Computed values

| Crystal | Symmetry | Functional | Remark | Energy of mixing ΔE_mix (reference states: CoPtNi3Al3 and RuPtNi3Al3, both in space group Amm2) [meV per atom] |
|---|---|---|---|---|
| CoRuPt2Ni6Al6 | Imm2, No. 44 | DFT-LDA | doubtful: it includes the strain energy of another functional's geometry | 1.259 |